{"compound": "Aurivillius-phase strontium bismuth tantalum oxide", "space_group": "Cmc2_1, #36", "system": "interstitial N atom (N_{i})", "method": "G0W0@r2SCAN + r2SCAN relaxation energies", "remark": "a lower state may be missing; the host's gap is unsure; not converged with the cell's size; not checked against measurements", "acceptor ionization energy (0/-) [eV]": 2.27}
{"compound": "aluminium nitride (AlN)", "system": "Ca–Ge complex (Ca_{Al}–Ge_{Al}), charge -1, spin 1/2, about C1 symmetry, nucleus: N with 3 Al at 1.88 to 1.90 Å and 1 Ge at 2.00 Å, 2.0 Å from the atom with the most spin", "method": "HSE06 hybrid DFT", "remark": "this charge is never the stable one", "a_iso(¹⁴N) [MHz]": 73.4, "axial part b of the ¹⁴N hyperfine interaction (A∥ = a_iso + 2b) [MHz]": 6.22, "¹⁴N nuclear quadrupole coupling constant [MHz]": 1.45, "electric field gradient asymmetry parameter": 0.20, "Voronoi spin population of the atom [electrons]": 0.143, "site-projected net spin of s character (PAW sphere) [electrons]": 0.024}
{"compound": "bare Pd(111)", "system": "C atom (in C5MoO5; bonded to O and Mo, and to Pd of the surface; one of 3 alike) of reacted Mo(CO)6 (split into C5MoO5 (on Pd) and CO (on Pd)), coverage 0.95 per nm²", "method": "r2SCAN ΔSCF on r2SCAN+rVV10 geometries", "remark": "not checked against measurements; other products may be lower", "C 1s core-level shift (work function of the adsorbate-free surface added) with respect to C bound to O and Mo in gaseous molybdenum hexacarbonyl [eV]": -2.77, "initial-state part of the C 1s shift (relative to C bonded to O and Mo in gaseous hexacarbonylmolybdenum, after adding the adsorbate-free surface's work function) [eV]": -0.08, "final-state (screening) part of the C 1s shift (relative to C bonded to O and Mo in gaseous hexacarbonylmolybdenum, after adding the adsorbate-free surface's work function) [eV]": -2.69}
{"compound": "surface reaction NH2N_ads → NH2_ads + N_ads on single-crystal Pt(111)", "method": "harmonic transition-state theory on rev-vdW-DF2", "remark": "this method missed its lab check on barriers", "log10(k1/s⁻¹), forward step, T = 200 °C": 2.3, "log10(k1/s⁻¹), forward step, T = 300 °C": 4.2, "log10(k1/s⁻¹), forward step, T = 400 °C": 5.5, "log10 of the reverse rate constant in s⁻¹ at 300 °C, per site at unit coverages": 0.0}
{"compound": "TiAlN2", "space_group": "I4_1/amd, #141", "system": "vacancy-mediated migration of Be, ordered-alloy cell, substitutional defect at N as a complex with a N monovacancy", "method": "PBEsol on r2SCAN geometries", "remark": "the same calculation in r2SCAN missed its lab check", "activation energy of diffusion at a fixed vacancy concentration [eV]": 1.61}
{"compound": "non-crystalline In–Ga–Zn oxide with [In]:[Ga]:[Zn] = 1:4:1", "system": "O atom (bonded to 1 In and 2 Ga; 3.42 Å from the defect) at interstitial H (charge -1; as H on metal; nearest metals Ga at 1.7 Å, Zn at 1.9 Å, Zn at 2.6 Å, Ga at 3.1 Å and Ga at 3.3 Å)", "method": "LAK on r2SCAN geometries", "remark": "such values missed their lab check; a learned potential made the glass; usually not the lowest form at this charge", "electric quadrupole coupling constant C_Q of the O-17 nucleus [MHz]": 5.02}
{"compound": "indium monoarsenide (InAs)", "system": "interstitial Ni atom (Ni_{i}), at the chemical-potential limit giving the lowest formation energy, Δμ(Ni) = -0.21 eV (elemental reference)", "method": "r2SCAN+rVV10 with HSE06 band edges", "remark": "a lower state may be missing; the defect may not keep this charge in a larger cell; not checked against measurements", "formation energy E_f of the defect with charge +3 for a Fermi level at the top of the valence band [eV]": 2.21}
{"compound": "polar o-phase (Pca21) HfO2 (101) film with 8 layers of metal ions and vacuum on both sides", "system": "polarization along c, 2 F⁻ adsorbed on the positive surface and 2 O replaced by F on the negative surface per 36 Å² cell", "method": "PBEsol on r2SCAN+rVV10 geometries", "remark": "not checked against measurements; it may have no barrier to the lower form; only metastable", "vacuum level step across the film (positive-polarization side minus negative-polarization side) [eV]": 0.50}
{"compound": "polar orthorhombic (space group No. 29) Hf0.5Zr0.5O2 co-substituted with La (3.12% of cation sites) and Gd (3.12% of cation sites) plus compensating O-site vacancies (1.56% of O sites)", "system": "fully relaxed, one Hf15Zr15LaGdO63 SQS, lowest unconstrained polarization switching pathway found for 32 f.u.", "method": "DFT (PBEsol)", "remark": "not checked against measurements", "polarization reversal barrier [meV per formula unit]": 35.9}
{"compound": "gas-phase dissociative electron attachment e⁻ + MnCp(CO)(NCMe) → MnCp(CO)⁻ + MeCN", "system": "NCMe: acetonitrile", "method": "PBE0-D3(BJ)//ωB97X-D3(BJ)", "remark": "not checked against measurements; a ground state's spin is unsure", "thermochemical onset at 0 K [eV]": -0.04}
{"compound": "PdSi", "space_group": "Pnma", "system": "free-standing 0.97 nm diameter [100] nanowire, 28 atoms per repeat, as Pd14Si14", "method": "PBEsol on rescaled r2SCAN geometries", "remark": "not checked against measurements; partly reconstructed from the ideal cut", "E − E_bulk per atom at 0 K [eV per atom]": 0.565, "excess energy per unit nominal surface area at 0 K [J/m²]": 1.50}
{"compound": "OH adsorbed on Si-terminated tetragonal WSi2(112) precovered with 12.9 O per nm²", "system": "1.24 nm² cell", "method": "rev-vdW-DF2", "remark": "the surface itself rearranges; the layer rearranges into a higher form than its reference, and a lower one may exist; may include a further rebuilding of the surface", "net QTAIM charge on the adsorbate [e]": -0.79, "work function shift upon adsorption [eV]": -0.16, "highest unscaled harmonic adsorbate frequency ω_max [cm^-1]": 3640}
{"compound": "clean Si0.5Ge0.5(100) p(2×2) with asymmetric dimers", "system": "etch step NF3(g) → F (on 1 Si) + NF2 (on 1 Ge) (NF3 breaking its N-F bond), simulation cell of 1.22 nm²", "method": "HSE06-D3(BJ)//r2SCAN+rVV10", "remark": "not checked against measurements; one random arrangement of the alloy", "ΔE‡ relative to the adsorbed reactants [eV]": 0.27, "transition-state energy relative to the separated reactants [eV]": 0.11, "Ea,rev [eV]": 4.01, "overall reaction barrier, taken as the greatest climb from any state to one after it [eV]": 0.27}
{"compound": "V_O with added N near the a-HfO2/a-InGa3Zn2O8 interface", "system": "within non-crystalline HfO2, 1.0 Å from interface no. 1", "method": "HISS", "remark": "one site in one model; a metastable level in HSE06; the defect moves or rebonds away from this site; includes a wider rearrangement of the stack; the same calculation in HSE06 missed its lab check", "thermodynamic charge-state transition energy (+4/+3) measured from the valence band top of amorphous InGa3Zn2O8 [eV]": 3.43, "thermodynamic charge-state transition energy (+3/+2) measured from the valence band top of amorphous InGa3Zn2O8 [eV]": 3.33, "thermodynamic charge-state transition energy (+2/+1) measured from the valence band top of amorphous InGa3Zn2O8 [eV]": 3.01}
{"compound": "SiH3CH3 adsorbed on Si-terminated CoSi2(111) precovered with 5.4 CH3 per nm²", "system": "1.12 nm² cell", "method": "r2SCAN+rVV10//rev-vdW-DF2", "remark": "the same calculation in rev-vdW-DF2 missed its lab check on clean surfaces; the surface itself rearranges", "adsorption energy, with more negative values meaning stronger binding [eV]": -0.30, "adsorption energy penalty vs. the clean surface (positive = weaker binding) [eV]": -0.03}
{"compound": "non-crystalline In–Ga–Zn oxide with [In]:[Ga]:[Zn] = 1:1:2", "system": "In atom (bonded to 5 O; 3.92 Å from the defect) at interstitial H (charge -1; as a hydroxyl; nearest metals Zn at 2.5 Å, Zn at 2.6 Å, Ga at 2.7 Å, In at 2.9 Å and Zn at 3.0 Å)", "method": "r2SCAN meta-GGA", "remark": "not checked against measurements; a learned potential made the glass; metals trap two of the electrons, and in HSE06 such forms are almost never as stable as charge +1; includes a lasting rearrangement of the glass; without the cell's charged background, about 0.2 eV higher per unit of positive charge; with the core hole its sign may differ", "initial-state contribution to the In 1s binding energy shift from the average over In atoms in the defect-free film [eV]": 0.14, "initial-state In 1s core-level shift (CLS) from the same atom's binding energy in the pristine structure [eV]": -0.17}
{"compound": "adsorbate-free Cu(111)", "system": "C atom (bonded to 2 H, C and Si) of intact adsorbed (3-aminopropyl)triethoxysilane, adsorption density 0.67 nm⁻²", "method": "RPBE ΔSCF on r2SCAN+rVV10 geometries", "remark": "its lab check passed, but had no case like this", "C 1s core-level binding energy relative to EF (calibrated against one experimental peak) [eV]": 284.44}
{"compound": "hydroxylated α-cristobalite SiO2(101) with 4.9 single silanols per nm²", "system": "reaction O-Ni(acac)* + NH3 → O-Ni(NH2)* + Hacac (co-reactant's ligand exchange; following O-H* + Ni(acac)2 → O-Ni(acac)* + Hacac; the grafted Ni is bonded to one O and one OH of the surface), A = 1.63 nm² per surface cell", "method": "r2SCAN+rVV10", "zero-point correction to E_ads before reaction [eV]": 0.16}
{"compound": "4H-SiC (P63mc) with a substitutional V concentration of 1.3×10²¹/cm³ (2.78% of Si lattice sites)", "system": "ordered array of neutral impurities on quasi-cubic (k) sites, 4 nearest-neighbor C, pure host's r2SCAN lattice, local symmetry C1h, spin-orbit coupling neglected", "method": "TASK on r2SCAN geometries", "remark": "not checked against measurements; another form is close in energy, and other methods may prefer it", "theoretical band center of the lowest spin-majority impurity band in the band gap, measured from the valence band maximum [eV]": 1.30, "theoretical bottom of the lowest-lying majority-spin impurity band within the bandgap, relative to the VBM [eV]": 1.22, "theoretical lowest spin-majority gap impurity band, upper edge above the VBM [eV]": 1.42, "degree of filling of the lowest majority-spin impurity band in the forbidden gap [%]": 100, "fraction on V of the lowest majority-spin impurity band in the gap [%]": 82, "weight on atoms neighboring V of the lowest majority-spin impurity band in the band gap [%]": 5}
{"compound": "Al(N(CH3)2)(Me-amd) adsorbed on Al/Cu-terminated θ-CuAl2(101)", "system": "Me-amd: N,N'-dimethylacetamidinate", "method": "rev-vdW-DF2", "C–C bond distance in the adsorbate [Å]": 1.49}
{"compound": "β-Si3N4(0001) with 6.0 OH and 6.0 NH per nm²", "system": "ordered monolayer of the silanetriol C12H25F3O3Si (O-H* + R-Si(OH)3 → O-Si(OH)2R* + H2O, R = 12,12,12-trifluorododecyl), 4 molecules per nm², 2 per cell", "method": "rev-vdW-DF2", "remark": "this kind of calculation missed its lab check; such changes were mostly too negative; the silanes aren't cross-linked", "ΔΦ (vacuum level shift, no band bending) [eV]": 0.65}
{"compound": "amorphous Ga-Zn mixed oxide with a molar Ga-to-Zn ratio of 1:5", "system": "O atom (neighbours Zn at 1.95 Å (which has 3 O), Zn at 1.97 Å (4 O), Zn at 2.02 Å (4 O), Zn at 2.02 Å (4 O); 2.99 Å from the defect) at an O vacancy (charge 0; the missing O was bonded to 2 Ga and 1 Zn; nearest metals Ga at 1.5 Å, Ga at 1.5 Å, Zn at 2.1 Å, Zn at 3.0 Å and Zn at 3.4 Å)", "method": "r2SCAN with a full core hole", "remark": "such values missed their lab check; a learned potential made the glass", "defect-induced shift of the same atom's O K-edge onset [eV]": -0.21, "O K-edge absorption centroid shift relative to the same atom without the defect [eV]": 0.06}
{"compound": "titanium (Ti)", "space_group": "P6_3/mmc, #194", "system": "freestanding NW (wire axis ∥ [0001], D = 0.44 nm), 4 atoms per unit cell", "method": "r2SCAN meta-GGA", "remark": "a lower magnetic state may have been missed; magnetic here, unlike the bulk, perhaps spuriously; another spin state competes", "N(EF) [states/(eV atom)]": 0.882}
{"compound": "gallium mononitride (GaN)", "system": "Li–vacancy complex (Li_{Ga}–V_{N}), charge 0, spin 1/2, about Cs symmetry, nucleus: Ga with 3 N at 1.89 to 1.90 Å, 3.47 Å from the atom with the most spin", "method": "HSE06 hybrid DFT", "remark": "this charge is never the stable one; the isotropic part lacks core polarization", "smallest-magnitude principal value of the ⁶⁹Ga hyperfine tensor [MHz]": 26.5, "intermediate-magnitude principal value of the ⁶⁹Ga hyperfine tensor [MHz]": 26.8, "⁶⁹Ga A-tensor eigenvalue of largest magnitude [MHz]": 110}
{"compound": "initially clean ZrN(100) after adsorption of 1.2 S atoms per nm²", "system": "reaction S(g) → S(surface), surface area of 0.84 nm² per cell", "method": "r2SCAN+rVV10", "remark": "not checked against measurements", "integral reaction energy at this coverage, averaged from zero coverage [eV]": -5.09}
{"compound": "V adatom on Au(111)", "method": "transition-state theory on RPBE with r2SCAN+rVV10's prefactor", "remark": "the same calculation in r2SCAN+rVV10 missed its lab check on barriers; the prefactor is assumed, and may be tenfold off", "adatom-surface atom exchange rate per path at 25 °C [s⁻¹]": 1.9e+08, "adatom-surface atom exchange rate per path at 100 °C [s⁻¹]": 1.3e+09, "adatom-surface atom exchange rate per path at 250 °C [s⁻¹]": 1.1e+10, "adatom-surface atom exchange rate per path at 400 °C [s⁻¹]": 3.8e+10}
{"compound": "bare Co(0001)", "system": "ordered monolayer of the amine C10H6F17N (R-NH2 → RNH2*, R = 1H,1H,2H,2H-perfluorodecyl), 3.81 molecules per nm², 2 per cell", "method": "optB88-vdW on rev-vdW-DF2 geometries", "remark": "not checked against measurements", "average reaction energy per adsorbate (uncoated surface and gas as reference, negative = favourable) [eV]": -2.09}
{"compound": "monoclinic arsenic(III) selenide", "space_group": "P2_1/c, #14", "system": "Bi at the As position (Bi_{As}), Wyckoff position 4e, coordinated by 3 Se at 2.43 Å on average", "method": "DD-RSH-CAM", "remark": "this charge state isn't settled", "Bi–Se nearest-neighbour bond length for charge +2 [Å]": 2.69, "magnitude of the Bi displacement from its lattice site for defect charge +2 [Å]": 0.60, "Bi–Se nearest-neighbour bond length for charge 0 [Å]": 2.65, "magnitude of the Bi displacement from its lattice site for defect charge 0 [Å]": 0.24, "Bi–Se nearest-neighbour bond length for charge -2 [Å]": 2.69, "magnitude of the Bi displacement from its lattice site for defect charge -2 [Å]": 0.29}
{"compound": "SiH3I_ads → SiH2I_ads + H_ads on silicon-terminated Mo5Si3(110)", "method": "harmonic transition-state theory on optB88-vdW//rev-vdW-DF2", "remark": "the same calculation in rev-vdW-DF2 missed its lab check on barriers; it probably has a faster way to split; no saddle, as the path falls straight to the products", "log10(k1/s⁻¹), forward step, T = 200 °C": 11.7, "log10(k1/s⁻¹), forward step, T = 300 °C": 11.9, "log10(k1/s⁻¹), forward step, T = 400 °C": 12.1, "log10 of the reverse rate constant in s⁻¹ at 300 °C, per site at unit coverages": 5.0, "log10 of the reaction probability per gas-surface collision at 300 °C": 0.0}
{"compound": "MgZn7Se8", "space_group": "F-43m, #216", "system": "Mo at the Zn position (Mo_{Zn}), ordered-alloy cell, site 4b, Se coordination number 4, mean interatomic distance to these Se atoms 2.47 Å", "method": "HSE06 hybrid DFT", "remark": "a charge may not be stable", "lowest thermodynamically stable charge state [e]": -1}
{"compound": "GaN(1-100)–SiO2 interface structure", "system": "N atom (bonded to 4 Ga at 1.95 to 1.97 Å; 3.2 Å from the defect's centre; 3.4 Å into the GaN from the interface) at an N vacancy (charge +1; 4.4 Å into the GaN from the interface) in a stack", "method": "PBEsol ΔSCF on HSE06 geometries", "remark": "atoms' shifts narrowly missed their lab check; one small model of the interface", "XPS binding-energy shift of N 1s from the same atom's defect-free value [eV]": 0.40, "N 1s core-level shift in the initial-state approximation, with respect to the same atom in the absence of the defect [eV]": 0.51, "ΔEB^final(N 1s), screening term only, vs. the same atom without the defect [eV]": -0.11}
{"compound": "mono-Cl-terminated Si(100)-(2×1) (one Cl bonded to each dimer atom)", "system": "etch step (*O)2(*SiCl)SiCl + Cl(g) → (*O)2SiCl2 + *SiCl• (Cl• breaking the Si-Si dimer bond; O inserted in two of its back bonds), surface area of 1.18 nm² per cell", "method": "HSE06-D3(BJ)//r2SCAN+rVV10 with a CCSD(T) cluster correction", "remark": "this method missed its lab check on barriers; a lower path may exist; its electronic state is in doubt; semilocal DFT tends to lower or remove radicals' barriers", "intrinsic barrier from the adsorbed state [eV]": 0.77, "reverse reaction barrier [eV]": 2.51}